At the r2SCAN+D3(BJ) level, a neutral sulfur monovacancy (V_S) (site 3 of 6) in Hf5S6Se2Te2 in Cm (30-site supercell) shows a mean radial shift ⟨Δr⟩ of the defect's first neighbours (negative if inward) of 0.346 Å and a largest displacement of a host atom of 0.376 Å.
According to r2SCAN, a neutral Mn vacancy in HfMn2Pt9 in P4/mmm (24-atom cell) has a mean radial shift ⟨Δr⟩ of the defect's first neighbours (negative if inward) of -0.029 Å and a largest displacement of a host atom of 0.076 Å.
According to r2SCAN, a neutral aluminum monovacancy (V_Al) (4-fold site) in Sr2Pt4CuAl3 in P-4m2 (30-site supercell) has a mean radial shift ⟨Δr⟩ of the defect's first neighbours (negative if inward) of 0.136 Å and a largest displacement of a host atom of 0.178 Å.
At the r2SCAN level, a neutral titanium monovacancy (V_Ti) (site 7 of 9) in Ti13Si3 in Pmm2 (32-site supercell) shows a mean radial shift ⟨Δr⟩ of the defect's first neighbours (negative if inward) of -0.111 Å and a largest displacement of a host atom of 1.282 Å.
According to r2SCAN, a neutral niobium monovacancy (V_Nb) (next to 2 Ge and 12 Nb) in Nb8Ge in Fmmm (36-site supercell) has a mean radial shift ⟨Δr⟩ of the defect's first neighbours (negative if inward) of -0.056 Å and a largest displacement of a host atom of 0.272 Å.
At the r2SCAN level, a neutral ruthenium monovacancy (V_Ru) in Hf3Ru2Ir in P4/mmm (24-site supercell) shows a mean radial shift ⟨Δr⟩ of the defect's first neighbours (negative if inward) of -0.049 Å and a largest displacement of a host atom of 0.079 Å.
At the r2SCAN level, a neutral calcium monovacancy (V_Ca) in Ca2Zn6Si3 in P31m (33-site supercell) shows a mean radial shift ⟨Δr⟩ of the defect's first neighbours (negative if inward) of -0.040 Å and a largest displacement of a host atom of 0.104 Å.
At the r2SCAN level, a neutral silicon monovacancy (V_Si) in Cu3SiTe4 in I-42m (32-site supercell) shows a mean radial shift ⟨Δr⟩ of the defect's first neighbours (negative if inward) of -0.080 Å and a largest displacement of a host atom of 0.097 Å.